Task: estimate the GGA-PBEsol result for AlLu3O6 [R-3, No. 148] (along: 0 0 1).
Answer: peak tensile stress σ_max of the ideal crystal 26.7 GPa and critical tensile strain εc at peak stress 20 %